C5GeSi2 (space group #8) (under uniaxial strain of +2% in the [100] direction, other dimensions fixed) was studied in r2SCAN meta-GGA, where its avg. NN distance rNN equals 1.754 Å, its smallest first-neighbour distance of carbon equals 1.587 Å and its first-shell C bond distance (max.) equals 2.021 Å.